At the r²SCAN level, the (100) facet of rocksalt lanthanum monosulfide shows a surface energy of 0.64 J/m². According to r²SCAN with the gap of HSE06, with independent particles, Ba₂O₆SrU (R-3, no. 148) has an optical constant k of the film at 193 nm of 0.23 and a thin-film refractive index (n) at λ = 193 nm of 2.30. At the DD-RSH-CAM with spin-orbit coupling level, monoclinic Cu2GeS3 (Cc) shows a theoretical Eg^dir − Eg (DD-RSH-CAM) of 0.00 eV. According to r²SCAN, the (20-1) facet of eta2-AlCu has an electron work function of 4.25 eV. At the GW (G₀W₀@r²SCAN) level, magnesium orthotellurate (Mg₃TeO₆) (R-3, no. 148) (start: r²SCAN) shows a theoretical electronic band gap of 6.44 eV. According to derived from displacements and Berry phases for the dielectric response (r²SCAN+U), melilite-type CoK₂O₇V₂ has an average frequency of the IR-active modes of 145 1/cm. According to r²SCAN+D4, N (R-3c) has a cell volume per atom of 21.8 A^3/atom. According to r²SCAN, KNaO₃Ti (C2/c, no. 15) has a cell volume per atom of 14.2 A^3/atom.